1. WGe2 [I4/mmm], holes: HSE06 + SOC Seebeck coefficient at 600 K (doping 1e+18 per cm³) -13 μV/K, Seebeck coefficient at 600 K (doping 1e+19 per cm³) -13 μV/K, Seebeck coefficient at 600 K (doping 1e+20 per cm³) -10 μV/K, Seebeck coefficient at 600 K (doping 1e+21 per cm³) 14 μV/K
2. MgBa₂TeO₆ [Fm3̄m], electrons in the conduction band: r2SCAN + SOC Seebeck coefficient at 600 K (doping 1e+18 per cm³) -458 μV/K, Seebeck coefficient at 600 K (doping 1e+19 per cm³) -264 μV/K, Seebeck coefficient at 600 K (doping 1e+20 per cm³) -100 μV/K
3. calcium stannate [Imma], electrons in the conduction band: r2SCAN + SOC Seebeck coefficient at 600 K (doping 1e+18 per cm³) -461 μV/K, Seebeck coefficient at 600 K (doping 1e+19 per cm³) -267 μV/K, Seebeck coefficient at 600 K (doping 1e+20 per cm³) -102 μV/K
4. Bi₃Ba₄SbO₁₂ [C2/m], electrons in the conduction band: HSE06 + SOC Seebeck coefficient at 600 K (doping 1e+18 per cm³) -547 μV/K, Seebeck coefficient at 600 K (doping 1e+19 per cm³) -354 μV/K, Seebeck coefficient at 600 K (doping 1e+20 per cm³) -189 μV/K, Seebeck coefficient at 600 K (doping 1e+21 per cm³) -60 μV/K
5. TlNa₃O₂ [Pnma], free holes: r2SCAN + SOC Seebeck coefficient at 600 K (doping 1e+18 per cm³) 744 μV/K, Seebeck coefficient at 600 K (doping 1e+19 per cm³) 546 μV/K, Seebeck coefficient at 600 K (doping 1e+20 per cm³) 347 μV/K, Seebeck coefficient at 600 K (doping 1e+21 per cm³) 149 μV/K
6. lanthanum aluminate [I4/mcm], free holes: HSE06 + SOC Seebeck coefficient at 600 K (doping 1e+18 per cm³) 824 μV/K, Seebeck coefficient at 600 K (doping 1e+19 per cm³) 626 μV/K, Seebeck coefficient at 600 K (doping 1e+20 per cm³) 429 μV/K, Seebeck coefficient at 600 K (doping 1e+21 per cm³) 238 μV/K
7. antimony telluride [P3̄m1], free holes: HSE06 + SOC Seebeck coefficient at 600 K (doping 1e+18 per cm³) 85 μV/K, Seebeck coefficient at 600 K (doping 1e+19 per cm³) 245 μV/K, Seebeck coefficient at 600 K (doping 1e+20 per cm³) 172 μV/K, Seebeck coefficient at 600 K (doping 1e+21 per cm³) 81 μV/K
8. Ag₃InAs₂O₈ [C2/m], electrons in the conduction band: r2SCAN + SOC (remark: The undoped crystal's own electrons and holes change the coefficient by 10 μV/K or more up to 10¹⁸ per cm³ at 900 K, and the second set's often at heavier doping and lower temperature too. Those values hang on the gap, and on giving electrons and holes the same relaxation time. r2SCAN usually makes a gap too narrow. HSE06 gives these bands a gap of 2.00 eV) Seebeck coefficient at 600 K (doping 1e+18 per cm³) -433 μV/K, Seebeck coefficient at 600 K (doping 1e+19 per cm³) -241 μV/K, Seebeck coefficient at 600 K (doping 1e+20 per cm³) -85 μV/K
9. Ba2ZnS3 [Pnma], electrons: r2SCAN + SOC Seebeck coefficient at 600 K (doping 1e+18 per cm³) -536 μV/K, Seebeck coefficient at 600 K (doping 1e+19 per cm³) -339 μV/K, Seebeck coefficient at 600 K (doping 1e+20 per cm³) -158 μV/K, Seebeck coefficient at 600 K (doping 1e+21 per cm³) -52 μV/K
10. fluorite-type radium fluoride, electrons in the conduction band: HSE06 + SOC Seebeck coefficient at 600 K (doping 1e+18 per cm³) -474 μV/K, Seebeck coefficient at 600 K (doping 1e+19 per cm³) -279 μV/K, Seebeck coefficient at 600 K (doping 1e+20 per cm³) -109 μV/K
11. 1T-hafnium disulfide [P3̄m1], free holes: r2SCAN + SOC (remark: The undoped crystal's own electrons and holes change the coefficient by 10 μV/K or more up to 10¹⁸ per cm³ at 900 K, and the second set's often at heavier doping and lower temperature too. Those values hang on the gap, and on giving electrons and holes the same relaxation time. r2SCAN usually makes a gap too narrow. HSE06 gives these bands a gap of 1.84 eV) Seebeck coefficient at 600 K (doping 1e+18 per cm³) 651 μV/K, Seebeck coefficient at 600 K (doping 1e+19 per cm³) 453 μV/K, Seebeck coefficient at 600 K (doping 1e+20 per cm³) 256 μV/K, Seebeck coefficient at 600 K (doping 1e+21 per cm³) 95 μV/K
12. GaScZn₃BaO₇ [P6₃mc], electrons in the conduction band: r2SCAN + SOC Seebeck coefficient at 600 K (doping 1e+18 per cm³) -448 μV/K, Seebeck coefficient at 600 K (doping 1e+19 per cm³) -255 μV/K, Seebeck coefficient at 600 K (doping 1e+20 per cm³) -94 μV/K